Simulation summary

## Ti2Si in I4/mcm
DFT (r2SCAN) results
magnetic moment per atom: 0.00 μ_B/atom